DFT results

Crystal  Space group  Theory  Remark  Result
CrAgAl2 intermetallic  Pm  r2SCAN meta-GGA  -  maximum on-site magnetic moment 3.44 Bohr magnetons; μ_0M 0.00 T; unsigned degree of spin polarisation at E_F 0.00 %; lowest energy among non-FM spin configurations, referenced to FM -52.8 meV per magnetic atom
V3In2Sn5  Amm2  r2SCAN meta-GGA  -  maximum on-site magnetic moment 2.21 Bohr magnetons; μ_0M 0.00 T; unsigned degree of spin polarisation at E_F 0.00 %
V9TlSn2 intermetallic  P-3c1  r2SCAN meta-GGA  -  maximum on-site magnetic moment 1.64 Bohr magnetons; μ_0M 0.00 T; unsigned degree of spin polarisation at E_F 0.00 %; lowest energy among non-FM spin configurations, referenced to FM -79 meV per magnetic atom
bismuth titanium ruthenium oxide (BiTiRuO6)  P312  r2SCAN meta-GGA  -  maximum on-site magnetic moment 1.54 Bohr magnetons; μ_0M 0.00 T; lowest energy among non-FM spin configurations, referenced to FM -32 meV per magnetic atom
lanthanum iron oxide (LaFe3O6)  Iba2  r2SCAN meta-GGA  -  maximum on-site magnetic moment 3.64 Bohr magnetons; μ_0M 0.00 T; lowest energy among non-FM spin configurations, referenced to FM -270 meV per magnetic atom
gallium ruthenium oxide (GaRuO4)  P-421m  SCAN  -  maximum on-site magnetic moment 1.37 Bohr magnetons; μ_0M 0.00 T; lowest energy among non-FM spin configurations, referenced to FM -142 meV per magnetic atom
gadolinium chromium sulfide (Gd2Cr3S12)  P-1  r2SCAN meta-GGA  -  maximum on-site magnetic moment 6.97 Bohr magnetons; μ_0M 0.00 T; lowest energy among non-FM spin configurations, referenced to FM -13 meV per magnetic atom
V3As2Se3  P21/m  r2SCAN+rVV10  the magnetic order is undecided  maximum on-site magnetic moment 2.02 Bohr magnetons; μ_0M 0.22 T; unsigned degree of spin polarisation at E_F 45 %
barium nickel oxide (Ba4Ni2O7)  C2/m  r2SCAN meta-GGA  -  maximum on-site magnetic moment 0.75 Bohr magnetons; μ_0M 0.06 T; lowest energy among non-FM spin configurations, referenced to FM -24.8 meV per magnetic atom
copper magnesium oxide (Cu2MgO4)  Fd-3m  r2SCAN meta-GGA  -  maximum on-site magnetic moment 1.04 Bohr magnetons; μ_0M 0.65 T; lowest energy among non-FM spin configurations, referenced to FM 9 meV per magnetic atom
potassium lithium tin nitride (K4LiSn2N3)  P41212  r2SCAN meta-GGA  -  maximum on-site magnetic moment 0.29 Bohr magnetons; μ_0M 0.04 T
ScTi4CoPd14 intermetallic  P4/mmm  GGA-PBEsol  the magnetic order is undecided  maximum on-site magnetic moment 1.26 Bohr magnetons; μ_0M 0.04 T; unsigned degree of spin polarisation at E_F 70 %; lowest energy among non-FM spin configurations, referenced to FM 0.0 meV per magnetic atom
nickel gallium telluride (NiGaTe2)  P3m1  r2SCAN+rVV10  -  maximum on-site magnetic moment 1.07 Bohr magnetons; μ_0M 0.00 T; unsigned degree of spin polarisation at E_F 0.00 %; lowest energy among non-FM spin configurations, referenced to FM -111 meV per magnetic atom
bismuth ruthenium oxide (BiRuO5)  Cc  r2SCAN+rVV10  -  maximum on-site magnetic moment 1.05 Bohr magnetons; μ_0M 0.00 T; lowest energy among non-FM spin configurations, referenced to FM -194.5 meV per magnetic atom
Cu2Co2O3  Amm2  r2SCAN+U  -  maximum on-site magnetic moment 2.48 Bohr magnetons; μ_0M 0.00 T; lowest energy among non-FM spin configurations, referenced to FM -40 meV per magnetic atom
Mn2Co4Ga intermetallic  P21/m  r2SCAN meta-GGA  -  maximum on-site magnetic moment 3.35 Bohr magnetons; μ_0M 1.90 T; unsigned degree of spin polarisation at E_F 49 %; lowest energy among non-FM spin configurations, referenced to FM 39.4 meV per magnetic atom